Computed values

Calculations on Cl$_{6}$Cs$_{2}$KRh (Fm-3m) with DFT (PBEsol) yield a bulk modulus B of 21 GPa.

Calculations on the (001) surface of TiPd4 (I4/m) (7.7 Å film) with DFT-LDA (remark: doubtful: it includes the strain energy of another functional's geometry) yield a surface energy σ of 2.2 J m-2.

Calculations on a substitutional Zn impurity at the Cu site in CuFePt$_{6}$ (P4/mmm) (1 in 4) with DFT (PBEsol) yield a unit cell dimension a of 3.859 angstrom, a c of 7.673 angstrom, an average distance from the impurity site to the 12 nearest atoms of 2.736 angstrom and a ΔV$_{atom}$/V$_{atom}$ of 0.328 %.

With hybrid DFT (HSE06), we obtain for the (010) facet of CdHg$_{2}$Te$_{3}$ (Cc) (13.8 Å film) a computed minimum vertical band gap of 1.163 eV.

With DFT (r2SCAN), we obtain for a neutral Ti-on-Al antisite (next to 6 Al, 3 Nb and 3 Ti) in Al$_{2}$C$_{4}$NbTi$_{5}$ (P3m1) (48-atom cell) a density of states within about 0.4 eV of the Fermi energy of 0.372 states/eV per atom.

Calculations on a substitutional Si impurity at the Al site in Al$_{2}$Co (P4/mmm) (1 in 16) with rev-vdW-DF2 yield a density of states within about 0.4 eV of the Fermi energy of 0.469 states/eV per atom.

With DFT (PBEsol), we obtain for a neutral vacant S site (site 1 of 3) in AlLa$_{3}$S$_{7}$V (P6$_{3}$) (24-atom cell, from the pure elements) (remark: not the ground state) a formation energy of 3.7 eV.

With DFT-LDA, we obtain for ReSiTa (P-62m) (remark: doubtful: it includes the strain energy of another functional's geometry) an E$_{f}$ of -0.5 eV/atom.

Calculations on Ta substituting for Nb in NiNbP2 (P63/mmc) (1 in 8) with DFT (PBEsol) yield a substitution energy E$_{sub}$ of 0.2 eV.

Calculations on a substitutional Nb impurity at the Ir site in rutile-type iridium oxide (1 in 8) with DFT-LDA (remark: doubtful: it includes the strain energy of another functional's geometry) yield a substitution energy E$_{sub}$ of -5.2 eV.

Calculations on Be substituting for O in tetragonal BaO2 (I4/mmm) (1 in 32) with WC (remark: doubtful: it includes the strain energy of another functional's geometry) yield a substitution energy E$_{sub}$ of 2.8 eV.

Calculations on AcCsS$_{2}$ (R3m) with DFT (PBEsol) yield a volume per atom of 34 Å³ per atom.